| Formula | System | Method | Remark | Bond length Cl-Al [Å] | Height above the adsorbate-free surface's top heavy atom [Å] |
|---|---|---|---|---|---|
| α-cristobalite SiO2(101) with 2.4 OSiMe3 and 2.4 OH per nm² | Cl atom (bonded to Al; one of 2 alike) of intact adsorbed AlMeCl2, coverage 0.61 per nm² | r²SCAN+rVV10 | one of several forms of this termination | 2.13 | -2.3 |